DFT results

formula	system	theory	remark	Si-H bond length in the transition state (breaking bond) [Å]	imaginary frequency of the transition state (magnitude, rigid slab) [cm^-1]	net charge on the adsorbate at the saddle point (Bader partitioning) [e]	zero-point energy correction to the forward activation energy [eV]
the reaction SiH3CH3* → SiH2CH3* + H* on Si-terminated IrSi(011) (axes b < a < c) precovered with 5.1 F per nm²	1.57 nm² cell	rev-vdW-DF2	-	1.71	71	0.28	0.00
Si₃H₈* → SiH₃SiH₂SiH₂* + H* on Ni-precovered, Si-terminated NiSi₂(111) (15.6 Ni/nm²)	lateral cell area: 1.15 nm²	rev-vdW-DF2	-	2.48	298	0.18	-0.06
reaction SiH3Cl* → SiH2Cl* + H* on Si-terminated PtSi(011) (axes b < a < c) precovered with 4.4 PF3 per nm²	lateral cell area: 1.58 nm²	rev-vdW-DF2	the layer has a lower arrangement that the search missed; counts from the reactant's rearranged layer; the search may have missed a lower arrangement of the layer	1.63	102	-0.08	-0.04
SiH₃N(CH₃)₂* → SiH₂N(CH₃)₂* + H* on Cl-precovered, Si-terminated TaSi₂(101̄2) (7.9 Cl/nm²)	lateral cell area: 1.53 nm²	rev-vdW-DF2	the layer has a lower arrangement that the search missed; the surface itself rearranges; the layer rearranges into a higher form than its reference, and a lower one may exist; may include a further rebuilding of the surface	2.29	349	-0.70	-0.06